DFT results

- Nb2N (No. 162), interstitial Ir (Ir_i) diffusion: RPBE on r²SCAN geometries (remark: not checked against measurements; a lower, disordered structure isn't counted) migration barrier (within the (001) plane) 0.70 eV, migration barrier (in all three dimensions) 1.66 eV, solution energy at the highest saddle (against bulk Ir) 6.44 eV
- ZnSe (No. 216), substitutional As on the Se site at the Se-core 30° Shockley partial, Burgers vector 1/6⟨112⟩, line along ⟨110⟩, glide plane (111), lowest core structure found, one defect per 16.0 Å of line: r2SCAN distance from As to its nearest atom (at the core, charge +1) 2.38 Å, Löwdin charge of As (at the core, charge +1) -0.84 e, distance of its best site from the core's centre (charge +1) 2.0 Å, excess Voronoi volume of its best site in the clean core (charge +1) -0.4 %
- non-crystalline In-Zn oxide of metal composition In:Zn = 1:2, O atom (bonded to 2 In and 2 Zn; 3.48 Å from the defect) at an O vacancy (charge +2; the missing O was bonded to 1 In and 3 Zn; nearest metals Zn at 1.9 Å, Zn at 2.3 Å, In at 2.3 Å, Zn at 2.6 Å and Zn at 2.9 Å): r2SCAN (remark: not checked against measurements; a learned potential made the glass; without the cell's charged background, about 0.2 eV higher per unit of positive charge; with the core hole its sign may differ) initial-state O 1s binding-energy shift (relative to its element's mean in the defect-free film) 0.24 eV, initial-state O 1s binding-energy shift (relative to the same atom without the defect) 0.08 eV
- (-111) facet of monoclinic HfO2 hydroxylated to 2.3 terminal and 2.3 bridging OH sites per nm², gain peak (mostly the antisymmetric deformation of CH3 bonded to C; the lower in wavenumber of 2 such) in the infrared difference spectrum (after less before, reacting groups only, field normal to the surface, 20 cm-1 line width) of the step O-H* + GaEt3 → O-GaEt2* + C2H6, 1.3 nm² cell: r²SCAN+rVV10 (remark: not checked against measurements; the product may have lower forms) infrared intensity gained (per cell, as that of one line of the same height) 3.0 km/mol
- Al3Pd2 (No. 164), unsupported nanowire of diameter 1.25 nm with its axis along [0001], made, 40 atoms per repeat, as Al24Pd16: PBEsol on rescaled r²SCAN geometries density of states at the Fermi level 0.362 states/(eV atom)
- OH⁻ attack on a Si(OH)2F-GeH3 cluster representing SiGe with Si–Ge bond rupture in aqueous medium, 3 further explicit waters, etchant at 1 mol/L, associative path: ωB97M-V/SMD//B3LYP-D4 (remark: this method missed its lab check; ωB97M-V's barriers for Ge and SiGe are far above those from measured etch rates) gas-phase electronic part of the Gibbs energy barrier at 25 °C 51.1 kJ/mol, continuum solvation part of the Gibbs energy barrier at 25 °C 3.7 kJ/mol, zero-point part of the Gibbs energy barrier at 25 °C -6.7 kJ/mol, thermal enthalpy part of the Gibbs energy barrier at 25 °C -3.2 kJ/mol, entropic (-TΔS) part of the Gibbs energy barrier at 25 °C 6.4 kJ/mol
- Si–O bond cleavage in Si(OH)F2-OSi(OH)3 (a cluster model of SiO2) by aqueous F⁻ in the presence of NH4⁺, 3 further explicit waters, etchant at 1 mol/L, its parts already together, associative path: B3LYP-D4/C-PCM (remark: this method missed its lab check) Gibbs energy rise at 25 °C (between the two points that set ωB97M-V's barrier) 70.4 kJ/mol
- wurtzite AlN co-doped with Ca (8.33% of cation sites) and Ti (8.33% of cation sites), (0001) film at -2% biaxial strain, one quasi-random Al40Ca4Ti4N48 cell, lowest unconstrained path found for polarization reversal in 48 formula units: r²SCAN+rVV10 volume per cation site (at the transition state) 21.91 Å³, c/a ratio (at the transition state) 1.672, theoretical band gap (at the transition state) 2.07 eV
- single Mn atom adsorbed on 4H-SiC(0001) whose top-layer Si atoms each carry one H, including any reaction with the surface: HSE06+D3(BJ)//r²SCAN+rVV10 (remark: the same calculation in r2SCAN+rVV10 missed its lab check; it reacts with the surface, and a lower structure may well be missing) binding energy against the free atom (positive if bound) 0.81 eV
- OH-covered amorphous SiO2 (4.1 nm⁻²), etch step (*O)3Si(OH) + FNO(g) → (*O)3SiF + OH(NO)(g) (FNO replacing OH), at a site where one Si atom starts bonded to O at 1.59, O at 1.61, O at 1.64, O at 1.65 Å, 1.45 nm² cell: HSE06-D3(BJ)//r²SCAN+rVV10 (remark: r2SCAN+rVV10 missed its lab check on barriers; a lower path may exist; one patch of a glass that a learned potential made; one site of one small amorphous model; the saddle may be that of another motion; the surface is metastable, as it has a lower form) transition-state energy (relative to the separated reactants) 0.43 eV
- Si2N2O (No. 36), nearest-neighbor Al_Si–P_Si pair, in its lowest form at each charge: DD-r²SCAN (remark: not checked against measurements) transition level above valence band (+1/0) 1.10 eV, pressure coefficient of the transition level's height above the valence band (+1/0) 14 meV/GPa, pressure coefficient of the transition level's depth below the conduction band (+1/0) 49 meV/GPa
- borosilicate glass with 4 B per 15 Si and one extra W atom, mean over cells' lowest sites: r²SCAN+rVV10 on r²SCAN geometries (remark: not checked against measurements; the glass is a bond-switching model) transition level above valence band (+3/+2) 0.36 eV, transition level above valence band (+2/+1) 1.61 eV, transition level above valence band (+1/0) 2.68 eV
- CuInP2S6-type AgAlP2Se6 monolayer, relaxed from a polar start, dipole pointing up: LDA (remark: not checked against measurements; it has no polar well) valence band maximum relative to the vacuum above -5.547 eV, conduction band minimum relative to the vacuum above -4.077 eV
- pristine bixbyite-type Y2O3(111), surface Y atom (bonded to 5 O, and to O of the adsorbate; 0.8 Å below the adsorbate-free surface's top heavy atom) beside reacted hexafluoroacetylacetone (enol) (split into C5HF6O2 (on Y) and H (on O)), coverage 0.52 per nm²: PBEsol ΔSCF on r²SCAN+rVV10 geometries (remark: its lab check passed, but had no case like this; other products may be lower; less sure for a transition metal in a compound) core-level Y 3d5/2 binding-energy shift (relative to the substrate's own line) 0.44 eV
- ZrSi (No. 63), nearest-neighbor O_i–V_Zr pair: r²SCAN + defect scattering theory (remark: not checked against measurements) residual resistivity in the dilute limit (averaged over directions) 72.2 μΩ cm per at.%, residual resistivity in the dilute limit (along a) 87.8 μΩ cm per at.%, residual resistivity in the dilute limit (along b) 74.8 μΩ cm per at.%, residual resistivity in the dilute limit (along c) 54.1 μΩ cm per at.%
- RuSi (No. 221), random distribution of Cl on the Si sublattice, 6.1 per 100 lattice sites, or 12% of the Si sites: PBEsol density 8.53 g/cm³, volume change from the perfect crystal with as many sites (uncertain by 0.5 points or more) 2.3 %